Computed values

compound; symmetry; method; K [GPa]
OPRhY; P4/nmm; r2SCAN; 104